First-principles data

| compound | symmetry | case | method | remark | result |
|---|---|---|---|---|---|
| BaMg2Ag4Zn | R-3m | neutral Ag-site vacancy (4-fold site), 32-site supercell, all Δμ = 0 relative to the elemental phases | DFT-PBEsol | - | E_form 0.35 eV |
| Ga7AlP2Sb6 | R3m | - | PET-MAD-S 1.6 (machine-learned potential) | - | polycrystalline shear modulus in the Voigt-Reuss-Hill approximation 33.06 GPa; VRH Young's modulus 82.53 GPa; elastic constant C11 101.3 GPa; elastic constant C12 33.43 GPa; elastic constant C13 26.26 GPa; elastic constant C33 117.8 GPa |
| Mg2In9Ga | P4/mmm | Cd-on-Mg substitution, 1 out of 4 | DFT (r2SCAN) | - | unit cell dimension a 4.592 Å; c-axis length 13.90 Å; ⟨d_NN⟩ (dopant site, 12-fold coordination) 3.263 Å; volume change per atom 0.634 % |
| Ca3Nb3Ir6Al2Zn | F222 | - | hybrid DFT (HSE06) | - | density of electronic states g(E) within roughly 0.4 eV on either side of the Fermi level 0.518 states/eV per atom |
| SrCa2Au3 | P4/mmm | (110)-oriented surface, 5.1 Å thick layer | DFT (r2SCAN) | - | γ_surf 0.62 J/m2 |
| Mg7In | Fm-3m | neutral In-site vacancy, 64 atoms per supercell | DFT-PBEsol | doubtful | density of electronic states g(E) within roughly 0.4 eV on either side of the Fermi level 0.421 states/eV per atom |
| Nb3VGa2C2 | P3m1 | (11-20) surface, 6.1 Å film | DFT (r2SCAN) | - | γ_surf 2.51 J/m2 |
| W5Mo7 | P2/m | neutral interstitial C, 24-atom simulation cell, W-rich chemical potentials | MACE-MPA-0 (machine-learned potential) | - | E_form 1.77 eV |
| Nb8V2Mo | - | (100) surface slab, ~8 Å thick, indexed on the ordered crystal's axes | hybrid DFT (HSE06) | - | density of electronic states g(E) within roughly 0.2 eV on either side of the Fermi level 0.929 states/eV per atom |
| Co3Ni4 | I4/mmm | Zn-on-Co substitution (next to 4 Co and 8 Ni), 16.7% Zn-doped | DFT (r2SCAN) | - | density of electronic states g(E) within roughly 0.4 eV on either side of the Fermi level 0.944 states/eV per atom; spin polarization around the Fermi energy -69.18 %; total magnetic moment per cell 14.27 μ_B; largest on-site spin moment 1.963 μ_B |
| HfPtS2Se2 | P3m1 | - | r2SCAN+D3(BJ) | - | computed width of the largest electronic gap close to E_F 0.652 eV; computed energy separation between the highest filled and lowest empty states 0.652 eV |
| Ti4Nb3 | P21/m | neutral Ti-site vacancy (site 2 of 4), 28 atoms per supercell | vdW-DF3-opt1 | - | density of electronic states g(E) within roughly 0.4 eV on either side of the Fermi level 1.430 states/eV per atom |
| Ca2MnBr6 | C2/m | sheet, 2 layers | HSE12s | - | electron affinity χ 2.59 eV |
| Rb2AsOF5 | I4mm | neutral O-site vacancy, 36 atoms per supercell | DFT (r2SCAN) | - | average outward displacement of the defect's nearest neighbors -0.221 Å; largest atomic shift in the host crystal 0.226 Å |
| ScNi5Ga7 | C2 | - | DFT (LDA) | doubtful: the average over energy may be far from the value at the Fermi level itself, and can even change the other way | density of electronic states g(E) within roughly 0.4 eV on either side of the Fermi level 0.522 states/eV per atom |
| Ga2B4As3Sb3 | P3m1 | neutral As-on-B antisite (site 2 of 4), 36 atoms per supercell | DFT (r2SCAN) | doubtful | total magnetic moment per cell 0.372 μ_B; largest on-site spin moment 0.024 μ_B |
| Sn5Te6 | C2/m | P-on-Te substitution (site 1 of 2), 1 out of 18 | DFT (LDA) | - | density of electronic states g(E) within roughly 0.4 eV on either side of the Fermi level 0.511 states/eV per atom |
| BaMg5Pt2 | Immm | (010)-oriented surface, 12.2 Å thick layer | HSE12s | - | density of electronic states g(E) within roughly 0.2 eV on either side of the Fermi level 0.494 states/eV per atom |
| Fe5Ni6Ga | C2/m | - | DFT (r2SCAN) | - | net spin moment 1.51 Bohr magnetons per atom |
| ScV3Ru4 | P4/mmm | - | DFT (r2SCAN) | - | density of electronic states g(E) within roughly 0.4 eV on either side of the Fermi level 1.160 states/eV per atom |
| r-BN | R3m | O-on-N substitution, 1 out of 32 | MACE-MPA-0 (machine-learned potential) | doubtful: it includes the strain energy of another functional's geometry | substitution energy E_sub -0.74 eV |
| UTi2O6 | C2/m | (110)-oriented surface, 3.4 Å thick layer | DFT-PBEsol | - | ionization energy 3.93 eV |
| β-CoSO4 | - | neutral S-site vacancy, 48 atoms per supercell | DFT (r2SCAN) | not the ground state | total magnetic moment per cell 26 μ_B; largest on-site spin moment 2.696 μ_B |
| IrCuAl2 | Fm-3m | Pb substituting for Al, 1 in 16 | optB88-vdW | - | density of electronic states g(E) within roughly 0.4 eV on either side of the Fermi level 0.377 states/eV per atom |